DFT results

cubic In₂O₃, point defect Mg_In, 24d site, 6-fold O coordination, mean distance 2.19 Å | DFT-HSE06 (remark: a charge may not be stable; a further charge may be stable; not checked against measurements) | most positive stable charge state 1 e
LiNbO3-type LiTaO₃, point defect Clᵢ | DD-RSH-CAM (remark: a lower state may be missing; the guest may have taken a host atom's site; a further charge may be stable; this method missed its lab check) | most positive stable charge state 5 e
cubic MgZn₃Se₄ [P-43m, #215], point defect Ta_Zn, ordered phase of the alloy | r²SCAN with HSE06 band edges (remark: a further charge may be stable) | most positive stable charge state 3 e | q_min (lowest stable charge state) 0.00 e
cubic InAl₃As₄ [P-43m, #215], point defect Fᵢ, ordered phase of the alloy | r²SCAN with HSE06 band edges (remark: a lower state may be missing) | most positive stable charge state 1 e | q_min (lowest stable charge state) -1 e
InAl3P4 [P-43m], Ni on Al's site, an ordered alloy | DFT-HSE06 (remark: this method missed its lab check) | most positive stable charge state 0.00 e | q_min (lowest stable charge state) -2 e
rock-salt PbS, point defect Asᵢ | r²SCAN+rVV10 with HSE06 band edges (remark: a lower state may be missing; the guest may have taken a host atom's site; a charge may not be stable; a further charge may be stable; this method missed its lab check) | most positive stable charge state 3 e
rhombohedral BaTiO3 [R3m], interstitial Mg | r²SCAN with HSE06 band edges (remark: a lower state may be missing; a further charge may be stable) | most positive stable charge state 2 e | q_min (lowest stable charge state) 0.00 e
tetragonal MgZnSe₂ [P-4m2, #115], point defect Er_Mg, ordered phase of the alloy | DFT-HSE06 (remark: this method missed its lab check) | most positive stable charge state 1 e | q_min (lowest stable charge state) 0.00 e
HfZrO₄ [P2₁, #4], point defect Be_Hf, ordered phase of the alloy | r²SCAN with HSE06 band edges (remark: a further charge may be stable) | most positive stable charge state 0.00 e | q_min (lowest stable charge state) -2 e
cubic MgZn₇Se₈ [F-43m, #216], point defect P_Se, site 16e of an ordered alloy, neighbours 3×Zn and 1×Mg, ⟨d⟩ = 2.47 Å | r²SCAN with HSE06 band edges (remark: a further charge may be stable; this method missed its lab check) | most positive stable charge state 0.00 e | q_min (lowest stable charge state) -1 e
Ga7AlAs8 [F-43m], Ru on Ga's site, an ordered alloy, on the 4a site with 4 As neighbours at a mean 2.46 Å | DD-RSH-CAM | most positive stable charge state 1 e
GaAl3P4 [P-43m], Ge on Al's site, an ordered alloy | DFT-HSE06 (remark: this method missed its lab check) | most positive stable charge state 1 e | q_min (lowest stable charge state) 0.00 e
luzonite Ga₃AlAs₄, point defect Rh_Al, ordered phase of the alloy | DD-RSH-CAM (remark: a charge may not be stable) | most positive stable charge state 2 e | q_min (lowest stable charge state) -2 e
tetragonal PTO [P4mm], Ti-site K | r²SCAN with HSE06 band edges (remark: a further charge may be stable) | most positive stable charge state -1 e | q_min (lowest stable charge state) -3 e
rhombohedral Bi₂Te₃, point defect Moᵢ | r²SCAN+rVV10 with HSE06 band edges (remark: a lower state may be missing; a further charge may be stable; this method missed its lab check) | most positive stable charge state 3 e | q_min (lowest stable charge state) 0.00 e
cubic Ga₃AlP₄ [P-43m, #215], point defect Auᵢ, ordered phase of the alloy | DD-RSH-CAM (remark: a lower state may be missing; a further charge may be stable; this method missed its lab check) | most positive stable charge state 1 e | q_min (lowest stable charge state) -1 e